First-principles data

* gaseous MoOF3, name: trifluorooxomolybdenum: G0W0@ωB97X-D3(BJ)//ωB97X-D3(BJ) (remark: not checked against measurements) binding energy of occupied level 13 (counted from the highest, with levels of like energy grouped) 29.6 eV, binding energy of occupied level 14 (counted from the highest, with levels of like energy grouped) 36.4 eV, binding energy of occupied level 15 (counted from the highest, with levels of like energy grouped) 37.0 eV
* gaseous FeO(OH), name: hydroxooxoiron: G0W0@ωB97X-D3(BJ)//ωB97X-D3(BJ) (remark: not checked against measurements; a ground state's spin is unsure) binding energy of occupied level 1 (counted from the highest, with levels of like energy grouped) 10.6 eV, binding energy of occupied level 2 (counted from the highest, with levels of like energy grouped) 10.8 eV, binding energy of occupied level 3 (counted from the highest, with levels of like energy grouped) 10.9 eV, binding energy of occupied level 4 (counted from the highest, with levels of like energy grouped) 11.1 eV, binding energy of occupied level 5 (counted from the highest, with levels of like energy grouped) 11.4 eV, binding energy of occupied level 6 (counted from the highest, with levels of like energy grouped) 12.0 eV
* Si dangling bond back-bonded to two Si and one O near the HfSiO4/Si(001) interface, 0.7 Å into the Si from interface 1, the upper (001) face of Si against HfSiO4, total charge +1, reaction: Si-H + H on an anion → bare Si + H2: HISS (remark: one path at one site in one model; the same calculation in HSE06 missed its lab check) reverse barrier 0.11 eV
* alpha-quartz germanium(IV) oxide (space group P3121, #152), Si-on-Ge substitution, charge 0, C2 symmetry, local vibrational mode: the 8th highest of 10, in a phonon gap: DFT (r2SCAN) (remark: its lab check passed, but had no case like this) isotope shift of the harmonic wavenumber (³⁰Si in place of ²⁸Si at the defect's Si) -2.7 cm-1
* B1 magnesium monoxide, Rh-on-Mg substitution, charge 0, spin 1/2, about D4h symmetry, nucleus: O with 5 Mg at 1.98 to 2.09 Å and 1 Rh at 2.28 Å, 2.28 Å from the atom with the most spin, mean of 2 alike: hybrid DFT (HSE06) principal ¹⁷O hyperfine value (smallest in size) -62.9 MHz, principal ¹⁷O hyperfine value (middle in size) -62.9 MHz, principal ¹⁷O hyperfine value (largest in size) -108 MHz, core-polarization part of the isotropic ¹⁷O hyperfine coupling 11.6 MHz
* fluorinated monoclinic ZrO2(001), with 7.5 bridging F per nm², C atom (in C3H9Si; bonded to 3 H and Si; C-Si 1.87 Å) of reacted SiMe3Cl (split into C3H9Si (on O) and Cl (on Zr)), coverage 0.93 per nm²: r²SCAN ΔSCF on r²SCAN+rVV10 geometries (remark: not checked against measurements; other products may be lower) core-level C 1s binding-energy shift (relative to C bonded to 3 H and Si in gaseous SiMe3Cl) -0.62 eV, initial-state part of the C 1s shift (relative to C bonded to 3 H and Si in gaseous SiMe3Cl) 0.65 eV, final-state (screening) part of the C 1s shift (relative to C bonded to 3 H and Si in gaseous SiMe3Cl) -1.27 eV
* beta-gallium sesquioxide (space group C2/m, #12), complex formed by a Ca-on-Ga substitution and an O vacancy, O site: 3-fold Ga coordination, mean distance 1.91 Å, Ga site: 6-fold O coordination, mean distance 2.00 Å, net moment 1 μB (q = 0) and 0 μB (q = -1), metastable geometry for q = -1: HISS + one-dimensional multiphonon theory with HSE06 coupling (remark: one charge is never the lowest (negative U); the host also self-traps holes; from an extrapolated curve; other routes probably dominate; such values missed their lab check badly, and real capture can be far faster) direct multiphonon capture cross-section at 300 K (hole capture at charge -1) 1.7e-24 cm²
* bare tetragonal W2N(001), of the β-Mo2N type, ordered monolayer of the phosphonic acid C12H27O3P (R-PO(OH)2 → RPO3H* + ½ H2, R = dodecyl), 3.64 molecules per nm², 2 per cell: r²SCAN+rVV10 on rev-vdW-DF2 geometries (remark: this kind of calculation missed its lab check; such changes were mostly too negative) change in work function on coating -1.88 eV
* a-GaZnO (Ga:Zn = 2:1), Zn atom (bonded to 4 O at 1.92 to 2.05 Å), pristine structure from quench run 8: r²SCAN with semicore states (remark: such values missed their lab check; a learned potential made the glass) quadrupole coupling C_Q of ⁶⁷Zn 23.7 MHz
* protonolysis reaction Sc(NH2)Cl2(g) + NH3(g) → Sc(NH2)2Cl(g) + HCl(g): collision-limit rate theory on ωB97M-V//ωB97X-D3(BJ) (remark: this method missed its lab check on rates; no saddle was found, and the real rate may be far lower; the pair may be trapped as a complex) log10 of an upper bound on the rate constant in cm³ molecule⁻¹ s⁻¹ (100 °C, high-pressure limit) -24.2, log10 of an upper bound on the rate constant in cm³ molecule⁻¹ s⁻¹ (200 °C, high-pressure limit) -20.9, log10 of an upper bound on the rate constant in cm³ molecule⁻¹ s⁻¹ (300 °C, high-pressure limit) -18.8, log10 of an upper bound on the rate constant in cm³ molecule⁻¹ s⁻¹ (400 °C, high-pressure limit) -17.3
* HCOO on Cp-precovered Ru(10-15) (1.8 Cp/nm²), slab area 1.69 × 10⁻¹⁴ cm² per cell: rev-vdW-DF2 (remark: this method missed its lab check on clean surfaces) formation energy (against H2O(g), CH4(g) and H2(g)) -0.11 eV
* a-GaZnO (Ga:Zn = 5:1), mean spectrum of 64 random O atoms, pristine structure, 1 eV smearing, energy scale set by matching the ZnO peak to experiment: r²SCAN with a full core hole (remark: such values missed their lab check; a learned potential made the glass) onset of the O K-edge absorption (where the cross-section reaches 0.25 Mb) 532.69 eV, centroid of the O K-edge absorption (over 528 to 548 eV) 538.85 eV, peak energy of the O K-edge absorption (the only peak) 534.7 eV